DFT results

| compound | symmetry | system | method | remark | result | experiment |
|---|---|---|---|---|---|---|
| WMoO4 | P-6m2 | - | DFT-LDA | - | hole effective mass m_h* harmonically averaged over directions 0.478 m_0 | - |
| orthorhombic Ru2WZr3Si3 | Amm2 | +1% biaxial strain in the (100) plane | MACE-MPA-0 (machine-learned potential) | - | E_strain 2.498 meV/atom; avg. in-plane stress (+ = tension) 2.467 GPa | - |
| tetragonal ordered PbZr0.5Ti0.5O3 | I4mm | - | GGA-PBE | - | E_f -2.41 eV/atom | - |
| Zr2TiSiO8 | I-4 | - | GGA-PBEsol | doubtful: it includes the strain energy of another functional's geometry | E_f -3.28 eV/atom | - |
| rhombohedral MgCsCl3 | R-3m | - | GGA-PBEsol | - | D_calc 3.266 g/cm³; nearest-neighbor distance averaged over all atoms 2.710 angstrom; lattice parameter along the a axis 7.188 angstrom; unit-cell parameter c 26.95 angstrom; average Mg-site bond length (6 nearest neighbors) 2.495 angstrom | MgCsCl3 (hexagonal, CsNiCl3 type, P63/mmc): density 3.09 g/cm³ (single crystal, X-ray density) |
| rhombohedral BiBa6Na2AsO12 | R-3 | - | MACE-MPA-0+D3(BJ) (machine-learned potential) | - | volume 16.7 A^3/atom | - |
| β-tridymite SiO2 | - | -1.2% uniaxial strain along [11-20] | GGA-PBEsol | doubtful | hole effective mass m_h* harmonically averaged over directions 1.440 m_0 | - |
| monoclinic ordered W0.75Mo0.25Te2 | Pm | +0.75% uniaxial strain along [001] | LDA+SOC | - | N(E) within ~0.4 eV of E_F 0.325 states/eV per atom | - |
| monoclinic TiSi2O6 | C2 | +2% uniaxial strain along [010] | GGA-PBEsol | - | volume 15.1 A^3/atom | - |
| orthorhombic SbNbO4 | Cmmm | at 8 GPa | r²SCAN | - | lowest zone-centre optic mode frequency (negative when imaginary) -243.6 cm^-1 | - |
| delta′-NbN | P63/mmc | - | PET-OMAD-S (machine-learned potential) | without LO-TO splitting | maximum zone-center phonon frequency (no LO-TO splitting) 656 cm^-1 | - |
| trigonal CSi3 | P3m1 | +1% uniaxial strain along [0001] | TPSS | - | N(E) within ~0.2 eV of E_F 0.229 states/eV per atom; average v_F 5.374 10⁵ m/s; E_strain 1.255 meV/atom; longitudinal stress in uniaxial tension (+) or compression (−) 2.708 GPa | - |